Q: What does r2SCAN give for a self-supporting film (orientation (10$\bar{1}$0), thickness 0.37 nm) of TaSi$_2$ (space group P6$_2$22, no. 180) (5-layer slab, Si-terminated on both sides, outermost Si–Si interlayer spacing 0.66 Å before relaxation)?
A: The DOS at E$_F$ is 0.449 states/(eV atom).